DFT results

A native C interstitial in 4H-carborundum (P6_3mc, No. 186) (4H polytype, charge state +2, point group Cs) was studied in HSE06 at r2SCAN's lattice, where its d(C–C) at the defect equals 1.259 Å.

An O atom (bonded to 2 In and 2 Zn; 3.54 Å from the defect) at an O vacancy (charge +2; the missing O was bonded to 3 In; nearest metals In at 2.1 Å, In at 2.2 Å, In at 2.6 Å, In at 2.7 Å and Zn at 3.6 Å) in amorphous InGaZnO_x (In/Ga/Zn molar ratio 3/1/2) was studied in HSE06 on r2SCAN geometries (remark: such values missed their lab check; a learned potential made the glass), where its electric quadrupole coupling constant C_Q of the O-17 nucleus equals -2.06 MHz.

the ilmenite phase of KTaO3 (relaxed to zero stress, R-3 symmetry) was studied in HSE06 on r2SCAN+rVV10 geometries (remark: not checked against measurements; the ilmenite-type cell's phonons weren't tested), where its calculated band gap equals 6.27 eV.

Within r2SCAN meta-GGA, Li diffusing by the vacancy mechanism in titanium disilicide (TiSi2) (Fddd, No. 70) (on the Si sublattice, in a pair with one Si vacancy, cell setting with a < b < c) is found to have a Bader charge of Li in the lowest-energy configuration of 0.84 e, a local magnetic moment on Li in the most stable configuration of 0.0 Bohr magnetons, a ΔV_rel (ground state) of 3.5 Å^3, a minimum Li-Ti distance in the ground state of 2.59 Å and a minimum Li-Si distance in the ground state of 2.62 Å.

Within LAK + defect scattering theory, Cl incorporated on the Y sublattice in Al2Y (Fd-3m, No. 227) (remark: not checked against measurements) is found to have a residual resistivity per atomic percent in the dilute limit of 48.9 μΩ cm per at.%.

Within ωB97M(2)//PBE0-D3(BJ), the gas-phase reaction GaMe3 + H2O → GaMe2(OH) + CH4 (remark: not checked against measurements) is found to have a reaction enthalpy at 298 K of -87.9 kJ mol⁻¹.

the tetragonal (P42/nmc) phase of ZrO2 doped with Ca on 6.25% of cation sites, with 3.12% of the O sites vacant for charge compensation (no applied stress, one SQS realization with cell contents Zr30Ca2O62) was studied in HSE06 on r2SCAN+rVV10 geometries (remark: the same calculation in r2SCAN+rVV10 missed its lab check; the polar phase is strongly distorted), where its E − E_Pca2_1 equals -18.3 meV per formula unit.

the splitting of a free InH2(NiPr2) molecule into neutral InH(NiPr2) and H fragments was studied in B2GP-PLYP-D3(BJ)//ωB97X-D3(BJ) (remark: not checked against measurements), where its bond dissociation energy at 0 K equals 2.93 eV.